LAK on r2SCAN geometries predicts that an O atom (bonded to 2 In, 1 Ga and 1 Zn; 2.74 Å from the defect) at an O vacancy (charge 0; the missing O was bonded to 2 In and 1 Ga; nearest metals In at 1.0 Å, In at 2.2 Å, Ga at 2.9 Å, Ga at 3.4 Å and Zn at 3.7 Å) in amorphous InGaZnO4 quenched at 270 K/ps (remark: such values missed their lab check; a learned potential made the glass; the structure isn't a minimum in HSE06) has a ¹⁷O quadrupole coupling constant (C_Q) of 2.82 MHz.
HSE06 on r2SCAN geometries gives an O atom (bonded to 3 In and 1 Zn; 3.78 Å from the defect) at an O vacancy holding one H (charge +1; as H on metal; the missing O was bonded to 1 In, 1 Ga and 1 Zn; nearest metals Ga at 1.8 Å, In at 2.3 Å, Zn at 2.6 Å, Ga at 3.3 Å and Zn at 3.5 Å) in amorphous In-Ga-Zn oxide (In:Ga:Zn = 2:1:1) (remark: such values missed their lab check; a learned potential made the glass) a ¹⁷O quadrupole coupling constant (C_Q) of -3.28 MHz.
HSE06 on r2SCAN geometries gives an O atom (bonded to 2 In and 2 Zn; 2.46 Å from the defect) (the lower in coupling of 2 such) at interstitial H (charge -1; as H on metal; nearest metals In at 1.8 Å, Zn at 1.8 Å, In at 2.8 Å, Zn at 2.8 Å and Zn at 3.0 Å) in amorphous mixed oxide of indium, gallium and zinc in the atomic proportions 3:1:2 (remark: such values missed their lab check; a learned potential made the glass; usually not the lowest form at this charge; includes a lasting rearrangement of the glass) a ¹⁷O quadrupole coupling constant (C_Q) of -1.90 MHz.
r²SCAN predicts that an O atom (bonded to 4 Zn; 2.74 Å from the defect) at interstitial H (charge -1; as a hydroxyl; nearest metals Zn at 2.3 Å, Zn at 2.3 Å, Zn at 2.6 Å, Zn at 2.7 Å and Zn at 2.9 Å) in amorphous In-Zn oxide (In:Zn = 1:5) (remark: such values missed their lab check; a learned potential made the glass; it may ionize in a larger cell; metals trap two of the electrons, and in HSE06 such forms are almost never as stable as charge +1) has a ¹⁷O quadrupole coupling constant (C_Q) of -2.39 MHz and a η (EFG) of 0.64.